Simulation summary

At the r²SCAN level, Mo5TaTi3 [Cm, #8] shows an average distance from Ti to its 14 nearest neighbors of 2.950 Å and an average distance from Ta to its 14 nearest neighbors of 2.954 Å.